Simulation summary

HfZrGe2As2 (P4mm), P substituting for As (5-fold site), 1 in 8
functional: SCAN+rVV10
electronic density of states near the Fermi level (within about 0.4 eV): 0.313 states/eV per atom

IrAl₃ (P6₃/mmc, #194), point defect Hf_Ir, 5.56% Hf
functional: BEEF-vdW
electronic density of states near the Fermi level (within about 0.4 eV): 0.226 states/eV per atom

PtNi₃ (Cmmm, #65), point defect Al_Pt, 1 in 8
functional: PBEsol
electronic density of states near the Fermi level (within about 0.4 eV): 1.451 states/eV per atom
spin polarisation in the vicinity of the Fermi level: -50.17 %
net spin magnetization integrated over the cell: 16.62 μ_B
highest spin magnetic moment among all atomic sites: 0.732 μ_B

Rh₂Pt (P3̄m1, #164), point defect V_Pt (q = 0), 27-atom cell
functional: PBEsol
electronic density of states near the Fermi level (within about 0.4 eV): 1.450 states/eV per atom

Mg₃Hf₃Zr (P6₃/m, #176), point defect Zr_Mg (q = 0), 28-atom cell
functional: SCAN+rVV10
electronic density of states near the Fermi level (within about 0.4 eV): 0.839 states/eV per atom

Ta4FeP (P4/mcc)
functional: HSEsol
electronic density of states near the Fermi level (within about 0.4 eV): 0.530 states/eV per atom

Ga₂SbS₄ (I4/m, #87)
functional: mTASK
remark: doubtful: the average over energy may be far from the value at the Fermi level itself, and can even change the other way
electronic density of states near the Fermi level (within about 0.4 eV): 0.382 states/eV per atom

Mg₂Rh (C2/m, #12)
functional: PBEsol
electronic density of states near the Fermi level (within about 0.4 eV): 0.339 states/eV per atom

VRuFePt (Pmmm), Au substituting for Pt, 1 in 8
functional: PBEsol
remark: doubtful
electronic density of states near the Fermi level (within about 0.4 eV): 0.875 states/eV per atom
spin polarisation in the vicinity of the Fermi level: -19.85 %
net spin magnetization integrated over the cell: 11.91 μ_B
highest spin magnetic moment among all atomic sites: 2.018 μ_B

CaYAgIn (F-43m), Si substituting for In, 1 in 8
functional: r2SCAN
electronic density of states near the Fermi level (within about 0.4 eV): 0.457 states/eV per atom

ordered W₀.₅Mo₀.₅GeSi (P4/mmm, #123), point defect Si_Mo (q = 0), 24-atom cell
functional: r2SCAN
electronic density of states near the Fermi level (within about 0.4 eV): 0.294 states/eV per atom

Ti4CoSn (P4/mcc), Cd substituting for Sn, 1 in 4
functional: PBEsol
electronic density of states near the Fermi level (within about 0.4 eV): 1.369 states/eV per atom

ordered HfSb₀.₂₅As₀.₅P₀.₂₅ (P6̄m2, #187), point defect Ga_Sb, 1 in 4
functional: OFR2
electronic density of states near the Fermi level (within about 0.4 eV): 0.367 states/eV per atom

ordered Hf₂.₅Zr₁.₅N (C2/c, #15), point defect V_Hf (q = 0) (12-fold site), 40-atom cell
functional: mBEEF
electronic density of states near the Fermi level (within about 0.4 eV): 0.862 states/eV per atom

Sr₃Pd₄Sb₄ (Pmmm, #47), point defect V_Sr (q = 0) (12-fold site), 33-atom cell
functional: HISS
electronic density of states near the Fermi level (within about 0.4 eV): 0.253 states/eV per atom

antiperovskite Sc3InN (Pm-3m), Lu substituting for In, 14.3% Lu
functional: PBEsol
electronic density of states near the Fermi level (within about 0.4 eV): 0.659 states/eV per atom

W₆Si₃CN₂ (P2, #3)
functional: HSE06
electronic density of states near the Fermi level (within about 0.4 eV): 0.297 states/eV per atom
mixing energy relative to W₂SiN and W₂SiC in the Pmm2 structure: -10.71 meV atom⁻¹

ordered Ga₀.₇₅Al₀.₂₅Sb (I222, #23)
functional: PBEsol
electronic density of states near the Fermi level (within about 0.4 eV): 0.386 states/eV per atom

1T-TiSe₂, point defect Si_Ti, 1 in 9
functional: HSEsol
electronic density of states near the Fermi level (within about 0.4 eV): 0.124 states/eV per atom

HfTaS₂Te₂ (P3m1, #156), point defect Br_Te (next to 3 Ta), 25% Br
functional: rev-vdW-DF2
electronic density of states near the Fermi level (within about 0.4 eV): 0.480 states/eV per atom

TiMo₃Se₇Te (P1, #1), point defect Cl_Se (site 3 of 7), 1 in 14
functional: vdW-DF-cx
electronic density of states near the Fermi level (within about 0.4 eV): 0.394 states/eV per atom

CaZn₄Ge₃ (P4/mmm, #123), point defect Si_Ge (8-fold site), 1 in 12
functional: HSE06
electronic density of states near the Fermi level (within about 0.4 eV): 0.145 states/eV per atom

Sc₃Zn₂Ga (P4/mmm, #123), point defect Hᵢ (q = 0), 24-atom cell
functional: LDA
electronic density of states near the Fermi level (within about 0.4 eV): 0.695 states/eV per atom

YTi₂Rh₃ (P4/mmm, #123)
functional: PBEsol
electronic density of states near the Fermi level (within about 0.4 eV): 0.810 states/eV per atom